First-principles data

Calculations on interstitial N in zinc-blende GeSi (space group F-43m) with r²SCAN yield a Bader charge on N for defect charge state q = +1 of -2.16 e, a Bader charge on N for defect charge state q = 0 of -2.17 e and a Bader charge on N for defect charge state q = -1 of -2.14 e. With r²SCAN, we obtain for interstitial N in zinc-blende AlP (space group F-43m) a Bader charge on N for defect charge state q = +2 of -2.10 e, a Bader charge on N for defect charge state q = 0 of -2.27 e and a Bader charge on N for defect charge state q = -1 of -2.22 e. Calculations on N_O in OZn with r²SCAN yield a Bader charge on N for defect charge state q = +1 of -1.19 e, a Bader charge on N for defect charge state q = 0 of -1.30 e and a Bader charge on N for defect charge state q = -1 of -1.54 e. Calculations on N_O in monoclinic HfO2 (space group P21/c) (4e Wyckoff site with mixed coordination by hafnium (3) and oxygen (1), ⟨d⟩ = 2.19 Å over all neighbours) with r²SCAN (remark: this charge state isn't settled) yield a Bader charge on N for defect charge state q = +3 of -0.18 e. Calculations on N on S's site in 1T-HfS2 (space group P-3m1) with r2SCAN+rVV10 yield a Bader charge on N for defect charge state q = -1 of -1.63 e. Calculations on N_O in cubic O3Y2 with r²SCAN yield a Bader charge on N for defect charge state q = +3 of -0.20 e, a Bader charge on N for defect charge state q = +2 of -0.65 e, a Bader charge on N for defect charge state q = 0 of -1.43 e and a Bader charge on N for defect charge state q = -1 of -1.90 e. Calculations on N_i in α-CaF2 with r²SCAN (remark: the guest may have taken a host atom's site) yield a Bader charge on N for defect charge state q = -3 of -1.87 e. Calculations on N_P in zinc-blende BP with r²SCAN yield a Bader charge on N for defect charge state q = 0 of -1.98 e.